DFT results

Cd2Ba4As3P in Cm, #8 by r2SCAN → excess enthalpy over a mechanical mixture of Ibam Ba2CdAs2 and Ibam Ba2CdP2 1.268 meV atom⁻¹